zinc-blende ZnSe (space group F-43m)
functional: PBE+D3(BJ)
Hill shear modulus: 27.82 GPa
isotropic Young's modulus in the Voigt–Reuss–Hill (VRH) scheme: 73.30 GPa
C44: 38.85 GPa
measured: shear modulus 29.1 GPa, Young's modulus 70 GPa (CVD material), C44 39.2 GPa (zinc blende)

tetragonal PtPdNi₂ (space group P4mm, tetragonal)
functional: EAM (force field)
Hill shear modulus: 57.56 GPa
isotropic Young's modulus in the Voigt–Reuss–Hill (VRH) scheme: 156.8 GPa
C11: 286.3 GPa
C12: 132.0 GPa
C13: 169.2 GPa
C33: 206.1 GPa